At the DFT (PBEsol) level, cubic Cd₄TeSe₃ (P4̄3m, cubic) shows a maximum zone-centre phonon frequency ω_max of the modelled cell of 177.4 cm⁻¹ and an energy of mixing ΔE_mix (reference states: CdTe and CdSe, both in space group F4̄3m) of 10.59 meV/atom.
At the rSCAN level, cubic Ga₃AlP₄ (P4̄3m, cubic) shows a maximum zone-centre phonon frequency ω_max of the modelled cell of 434.2 cm⁻¹ and an energy of mixing ΔE_mix (reference states: AlP and GaP, both in space group F4̄3m) of 1.905 meV/atom.
At the PW91 level, diamond cubic silicon (Fd3̄m, cubic) shows a maximum zone-centre phonon frequency ω_max of the modelled cell of 503.5 cm⁻¹.
At the DFT (PBE) level, cubic Cu₄SO (P4̄3m, cubic) shows a maximum zone-centre phonon frequency ω_max of the modelled cell of 562.9 cm⁻¹, a Poisson's ratio (Voigt–Reuss–Hill average) of 0.475, a polycrystalline longitudinal sound velocity of 4.228 km/s, a transverse sound velocity v_t of the polycrystalline aggregate of 0.920 km/s and an elastic-constant Debye temperature T_D of 123.3 K.
According to DFT (PBEsol), tetragonal BTO (P4mm, tetragonal) has a maximum zone-centre phonon frequency ω_max of the modelled cell of 759.5 cm⁻¹.
At the PET-MAD-S 1.6 (machine-learned potential) level, cubic Ag₄Br₃Cl (P4̄3m, cubic) shows a maximum zone-centre phonon frequency ω_max of the modelled cell of 173.9 cm⁻¹ and an energy of mixing ΔE_mix (reference states: AgBr and AgCl, both in space group F4̄3m) of 0.815 meV/atom.
According to DFT (PBE), Pb4Te3S (Pm-3m) has a maximum zone-centre phonon frequency ω_max of the modelled cell of 84.24 cm⁻¹.
At the DFT (r2SCAN) level, orthorhombic GaInAl₂Te₄ (I222, orthorhombic) shows a maximum zone-centre phonon frequency ω_max of the modelled cell of 315.6 cm⁻¹.
According to PET-MAD-S 1.6 (machine-learned potential), tetragonal Si₂GeC (P4̄m2, tetragonal) has a maximum zone-centre phonon frequency ω_max of the modelled cell of 648.9 cm⁻¹.
According to PET-OMAD-S (machine-learned potential), orthorhombic MoSnO₅ (Pmc2₁, orthorhombic) has a maximum zone-centre phonon frequency ω_max of the modelled cell of 986.8 cm⁻¹.
At the PET-OMat-S (machine-learned potential) level, monoclinic Al₄P₃Sb (Cm, monoclinic) shows a maximum zone-centre phonon frequency ω_max of the modelled cell of 424.8 cm⁻¹.
At the MACE-MPA-0+D3(BJ) (machine-learned potential) level, rhombohedral GaAl₃O₆ (R3, rhombohedral) shows a maximum zone-centre phonon frequency ω_max of the modelled cell of 727.8 cm⁻¹.
According to PET-OMAD-S (machine-learned potential), monoclinic Al₃In₂B₃N₈ (Pm, monoclinic) has a maximum zone-centre phonon frequency ω_max of the modelled cell of 1094 cm⁻¹.
According to GFN1-xTB (tight binding), cubic boron nitride (BN) (Fm3̄m, cubic) has a maximum zone-centre phonon frequency ω_max of the modelled cell of 842.2 cm⁻¹.
At the PBE+D3(BJ) level, cubic indium(III) arsenide (F4̄3m, cubic) shows a maximum zone-centre phonon frequency ω_max of the modelled cell of 212.4 cm⁻¹.
According to PET-MAD-S 1.6+D3(BJ) (machine-learned potential), orthorhombic Ga₂AlBN₄ (Amm2, orthorhombic) has a maximum zone-centre phonon frequency ω_max of the modelled cell of 853.7 cm⁻¹.